{"compound": "half-Heusler YNiBi", "space_group": "F-43m", "system": "(100) slab, no spin", "method": "r²SCAN+rVV10", "surface energy per unit area [J/m2]": 1.4}
{"compound": "Al2 Ba3 N4", "space_group": "Pnna", "system": "(100) slab", "method": "DFT-r2SCAN", "surface energy per unit area [J/m2]": 0.9}
{"compound": "B2 YCd", "space_group": "Pm-3m", "system": "(100) surface", "method": "DFT-r2SCAN", "surface energy per unit area [J/m2]": 1.2}
{"compound": "AgBi24Te23Se24", "space_group": "P1", "system": "(010) surface", "method": "r²SCAN+rVV10", "surface energy per unit area [J/m2]": 0.3}
{"compound": "Li3YPt2", "space_group": "C2/m", "system": "(100) surface", "method": "DFT-r2SCAN", "surface energy per unit area [J/m2]": 0.9}
{"compound": "C1 Hf3 N2", "space_group": "Immm", "system": "(103) slab", "method": "DFT-r2SCAN", "surface energy per unit area [J/m2]": 1.8}
{"compound": "Ge3 K1 Te4", "space_group": "Cmmm", "system": "(010) slab", "method": "r²SCAN+rVV10", "surface energy per unit area [J/m2]": 0.1}
{"compound": "ordered La3In0.875Ga0.125O6", "space_group": "Cm", "system": "(021) slab", "method": "DFT-r2SCAN", "surface energy per unit area [J/m2]": 0.8}
{"compound": "C1 Sc5", "space_group": "C2/m", "system": "(100) slab", "method": "DFT-r2SCAN", "surface energy per unit area [J/m2]": 1.2}
{"compound": "Y6GaTe2S3", "space_group": "C2/m", "system": "(11-1) surface", "method": "r²SCAN+rVV10", "surface energy per unit area [J/m2]": 1.0}
{"compound": "Cu3 Hf2 Ni4", "space_group": "C2/m", "system": "(20-1) slab, no spin", "method": "DFT-r2SCAN", "surface energy per unit area [J/m2]": 2.1}
{"compound": "Cu1 Ge3 Sc3", "space_group": "C2/m", "system": "(001) slab", "method": "r²SCAN+rVV10", "surface energy per unit area [J/m2]": 1.4}
{"compound": "Al1 W2", "space_group": "P-3m1", "system": "(10-12) slab", "method": "DFT-r2SCAN", "surface energy per unit area [J/m2]": 2.9}
{"compound": "cubic perovskite BaMoO3", "system": "(211) slab", "method": "r²SCAN+rVV10", "surface energy per unit area [J/m2]": 1.6}
{"compound": "Hg2 In1 Zr5", "space_group": "I4/mmm", "system": "(101) slab", "method": "DFT-r2SCAN", "surface energy per unit area [J/m2]": 1.6}
{"compound": "ordered HgTe0.25Se0.75", "space_group": "Pmn21", "system": "(110) slab", "method": "DFT-r2SCAN", "surface energy per unit area [J/m2]": 0.1}
{"compound": "K2 O9 Si4", "space_group": "P-1", "system": "(111) slab", "method": "DFT-r2SCAN", "surface energy per unit area [J/m2]": 0.6}
{"compound": "Cr1 Fe4", "space_group": "Fmmm", "system": "(001) slab", "method": "DFT-r2SCAN", "surface energy per unit area [J/m2]": 2.5}
{"compound": "BaIr3Ga2", "space_group": "P6/mmm", "system": "(11-21) surface", "method": "DFT-r2SCAN", "surface energy per unit area [J/m2]": 1.3}
{"compound": "Ni2 Sm1 Sn2", "space_group": "P21/m", "system": "(102) slab, no spin", "method": "DFT-r2SCAN", "surface energy per unit area [J/m2]": 1.2}
{"compound": "N40 Rh1 Si29", "space_group": "Pm", "system": "(010) slab", "method": "DFT-r2SCAN", "surface energy per unit area [J/m2]": 2.5}
{"compound": "As1 Nb2 Ni1", "space_group": "P21/m", "system": "(100) slab, no spin", "method": "DFT-r2SCAN", "surface energy per unit area [J/m2]": 1.9}
{"compound": "LaScSe3", "space_group": "Pnma", "system": "(101) surface", "method": "r²SCAN+rVV10", "surface energy per unit area [J/m2]": 0.6}
{"compound": "Bi1 H1 Rh3", "space_group": "Pm-3m", "system": "(110) slab", "method": "DFT-r2SCAN", "surface energy per unit area [J/m2]": 1.5}